Calculated properties

Q: What does PBEsol ΔSCF on r²SCAN+rVV10 geometries give for a surface As atom (bonded to 3 In; level with the surface's top heavy atom; one of 6 alike) of bare InAs(110)?
A: The As 3d5/2 CLS relative to the substrate component is -0.12 eV.

Q: What does r2SCAN meta-GGA give for S_As at the As core of the 90° Shockley partial dislocation in gallium(III) arsenide (space group No. 216) (Burgers vector 1/6⟨112⟩, line along ⟨110⟩, glide plane (111), core structure: glide set, with the double-period reconstruction, one defect per 16.0 Å of line)?
A: The shortest interatomic distance to S at the core in charge state -1 is 2.32 Å, the net atomic charge of S at the dislocation core from Löwdin population analysis, charge state -1 is -0.20 e, the lowest-energy site to core center distance (q = -1) is 0.8 Å and the excess Voronoi volume of its most stable site in the clean dislocation core, for charge state -1 is 2.9 %.

Task: estimate the transition-state theory on HSE06-D3(BJ)//r²SCAN+rVV10 result for the reaction O-H* + MoO2Cl2 → O-MoO2Cl* + HCl at a full inhibitor layer of trichloro(propyl)silane (bound by Si(nPr)Cl3 + H* → SiC3H7Cl2* + HCl; 2.7 per nm²), less one molecule per cell, on a-Al2O3 with an OH site density of 7.2 sites/nm² (lateral cell area 1.11 nm², under 10 Pa of gas) (remark: not checked against measurements; a higher saddle may lie on the way; one patch of a glass that a learned potential made; the slab has a lower form; with estimated vibrations).
Answer: log₁₀ of the net reaction rate per surface site (s⁻¹) at 250 °C, side reactions ignored 3.6, log₁₀ of the net reaction rate per surface site (s⁻¹) at 400 °C, side reactions ignored 2.6 and log₁₀ of the net reaction rate per surface site (s⁻¹) at 550 °C, side reactions ignored 2.0

Task: estimate the PBEsol on HSE06 geometries result for a silicon–oxygen divacancy (VSi–VO) in hafnium orthosilicate (space group No. 141) (charge -3, spin 1/2, about Cs symmetry, nucleus: Si with 4 O at 1.62 Å, 3.64 Å from the atom with the most spin).
Answer: spin-up minus spin-down electron count in the atom's Voronoi cell 0.005 electrons

Q: What does rev-vdW-DF2 give for SiBr2I adspecies on the Si termination of tetragonal WSi2(112)?
A: The nearest-neighbor distance from adsorbate Si to surface Si is 2.34 Å, the maximum Br–Si bond distance in the adsorbate is 2.25 Å and the Si–I bond length in the adsorbate is 2.48 Å.

Q: What does r²SCAN+rVV10 give for the etch step NF3(g) → 2 F (each on 1 Zr) + F (on 2 Zr) + N (on 1 O), which forms NO, where the NO is held as a cation (NF3 breaking its N-F bond) on pristine monoclinic ZrO2(-111) (periodic surface cell, 1.33 nm² in area) (remark: not checked against measurements)?
A: The adsorption energy E_ads prior to reaction, with negative values for exothermic adsorption is -0.48 eV and the reaction energy with the separated reactants as the zero of energy is -5.43 eV.

Q: What does CCSD(T) with measured sublimation enthalpies and rev-vdW-DF2's formation energy of the solid give for the reaction Ni(CH2CHCH2)Cp(g) + 5 Al(CH3)3(g) → NiAl3(s) + 2 AlCp(g) + 13/2 C2H2(g) + 16 H2(g)?
A: The ΔH_298K for the reaction is 19.03 eV.

Task: estimate the LAK on r²SCAN geometries result for monoclinic β-Ga2O3 (C2/m) with 8.33% of the Ga atoms replaced by Ge (3.2×10²¹ cm⁻³) (periodic supercell, dopant charge state q = 0, site next to 4 O, undoped r2SCAN cell parameters, site point group m, SOC not included) (remark: the same calculation in HSE06 missed its lab check; another form is close in energy, and other methods may prefer it).
Answer: optical effective mass along a of the undoped host in the rigid-band approximation at the same electron concentration 0.614 m_e, Drude optical mass parallel to b for the undoped host bands rigidly filled with the same number of conduction electrons 0.578 m_e and optical effective mass perpendicular to the ab plane of the undoped host in the rigid-band approximation at the same electron concentration 0.570 m_e